DFT results

With r²SCAN+U, we obtain for NpBrCl2 (Cc) a shortest Np–Cl distance of 2.75 Å and a shortest Np–Br distance of 2.91 Å.